Computed values

Compound	Space group	System	Functional	Result
galena (PbS)	-	(001) slab, film thickness 11.7 Å	LDA	mean nearest-neighbour (NN) spacing 2.712 Å; height difference between the highest and lowest nuclei in the film 8.649 Å; closest atom–atom distance 2.705 Å
tetragonal Hf1 Mg1 N2	I-42d	(110) slab, film thickness 8.6 Å	PBE	mean nearest-neighbour (NN) spacing 2.030 Å; height difference between the highest and lowest nuclei in the film 6.954 Å; closest atom–atom distance 1.933 Å
orthorhombic Ag2 O2 Pd1	Immm	(010) slab, film thickness 9.1 Å	r²SCAN	mean nearest-neighbour (NN) spacing 2.143 Å; height difference between the highest and lowest nuclei in the film 6.891 Å; closest atom–atom distance 2.038 Å
rucklidgeite (PbBi2Te4)	-	atomically thin sheet, layer count 1	r2SCAN+rVV10	mean nearest-neighbour (NN) spacing 3.130 Å; vertical distance between the top and bottom atoms 11.37 Å; a 4.429 Å